Computed values

Within HSE, substitutional Mg in Si (charge -1, spin 1/2, about C3v symmetry, nucleus: Si with 4 Si at 2.35 to 2.36 Å, 5.77 Å from the atom with the most spin, mean of 3 alike) (remark: the isotropic part lacks core polarization) is found to have a ²⁹Si a_iso of -8.90 MHz and a silicon-29 dipolar hyperfine coupling constant (A∥ − A_iso)/2 of -2.12 MHz.